Simulation summary

formula & symmetry & case & functional & remark & result \\
\hline
CH$_{3}$C(C)C(CH)(CH$_{3}$)O adsorbed on the Ru(0001) surface & - & - & rev-vdW-DF2 & - & closest C(ads)–Ru(surf) contact 2.00 Å; closest O(ads)–Ru(surf) contact 2.04 Å; d$_{max}$(C-C) within the adsorbate 1.56 Å; d_C–O of the adsorbed species 1.49 Å \\
a 4-atom Cu cluster on Cu(111) & - & lowest form found, unreacted with the surface & DFT (PBEsol) & the same calculation in r2SCAN+rVV10 missed its lab check & binding energy per atom relative to isolated adatoms (positive = bound) 0.33 eV; detachment energy of one atom to an isolated adatom 0.58 eV; excess energy per atom relative to the bulk metal 0.63 eV; E$_{b}$ = (E$_{slab}$ + n E$_{atom}$ − E$_{cluster}$/slab)/n 3.44 eV; energy to split into supported clusters of 2 and 2 atoms 0.82 eV \\
wurtzite GaN & P63mc & Si on N's site, net spin 1 μB at charge +4 and 0 μB at charge +3, in a metastable form at charge +4 & HISS & it has rearranged away from the named sites; one charge is never the lowest (negative U); the same atoms are lower as another defect; an unsure charge correction; such values missed their lab check & reorganization energy in charge state +4, from the optimized geometry of charge state +3 0.70 eV; Huang–Rhys S of the final charge state +4 after a vertical transition at the geometry of charge state +3 21; ħΩ (charge +4, +4/+3 configuration coordinate) 29 meV; reorganization energy in charge state +3, from the optimized geometry of charge state +4 0.74 eV; Huang–Rhys S of the final charge state +3 after a vertical transition at the geometry of charge state +4 22; ħΩ (charge +3, +4/+3 configuration coordinate) 30 meV \\
WOF$_{4}$⁻ + AsH$_{3}$ channel of dissociative attachment to WOF$_{4}$(AsH$_{3}$) in the gas phase & - & - & PBE0-D3(BJ)//ωB97X-D3(BJ) & not checked against measurements & 0 K thermochemical threshold energy -1.94 eV \\
bare Ag(111) & - & ordered monolayer of the carboxylic acid C9H18O2 (R-COOH → RCOO* + ½ H2, R = octyl), 3.97 molecules per nm², 2 per cell & rev-vdW-DF2 & this kind of calculation missed its lab check; such tilts were far too large & average angle between the molecular tails and the surface normal 46 deg \\
gaseous Ge(NMe2)2⁺ & - & doublet, cation of: bis(dimethylamido)germanium & ωB97X-D3(BJ) & - & shortest central atom–ligand distance d(Ge–N) 1.785 Å; longest Ge(center)–N(ligand) distance 2.035 Å; N-Ge-N bond angle 96 deg \\
polar orthorhombic (Pca21) ZrO$_{2}$ with Gd on 6.25% of the cation sites and compensating vacancies on 1.56% of the O sites & - & stress-free, one quasi-random Zr30Gd2O63 cell, uniform polarization reversal through the tetragonal structure & DFT (r2SCAN) & the same calculation in r2SCAN+rVV10 missed its lab check; real films switch at far lower fields & E$_{c}$ (intrinsic, max. path slope, forward) 6.1 MV/cm; intrinsic coercive field from max. dE/dP along the path, backward switching 4.4 MV/cm \\
a free-standing (001) film of 6 cation layers cut from monoclinic (P21/c) ZrO2 & - & bare & LDA on r²SCAN+rVV10 geometries & not checked against measurements & surface energy γ (mean of both faces) 1.84 J m-2; excess energy over the monoclinic bulk crystal (space group P21/c) 513.7 meV per cation; magnitude of the vacuum-level offset between the two faces 0.00 eV \\
reaction Ru(tmm)(CO)3* → Ru(CH2C(CH)CH2)(CO)3* + H* on Al-terminated RuAl(100) precovered with 1.9 tmm per nm² & - & 1.61 nm² cell, tmm: trimethylenemethane & r²SCAN+rVV10//rev-vdW-DF2 & the same calculation in rev-vdW-DF2 missed its lab check on clean surfaces' barriers; any barrier to entering the layer is left out & E$_{TS}$ relative to the gas-phase reactant -0.30 eV \\
the gas-phase reaction Ge(NMe2)4 → Ge(NMe2)3 + NMe2 & - & - & ωB97M-V//PBE0-D3(BJ) & not checked against measurements & reaction enthalpy for bond cleavage at 298 K 305.3 kJ/mol; reaction Gibbs free energy at 298 K and 1 bar 242 kJ/mol; reaction Gibbs free energy at 500 K and 1 bar 198 kJ/mol; reaction Gibbs free energy at 700 K and 1 bar 155 kJ/mol \\
the gas-phase dissociative electron attachment e⁻ + InMe2(NEtMe) → InMe(NEtMe) + CH3⁻ & - & - & B2GP-PLYP-D3(BJ)//ωB97X-D3(BJ) & not checked against measurements & 0 K thermochemical threshold energy 2.69 eV \\
W2B & I4/mcm & r2SCAN structure & r²SCAN + spin-orbit coupling + Boltzmann transport with a constant mean free path & not checked against measurements; the lattice has imaginary phonons at 295 K in one or more functionals & orbital MR (B ⊥ I, Bλ = 100 T nm, three-axis average) 1.1 %; orbital MR (B ⊥ I, Bλ = 1000 T nm, three-axis average) 35 %; orbital contribution to the longitudinal magnetoresistance at Bλ = 100 T nm, averaged over x, y and z 0.33 %; orbital contribution to the longitudinal magnetoresistance at Bλ = 1000 T nm, averaged over x, y and z 11 % \\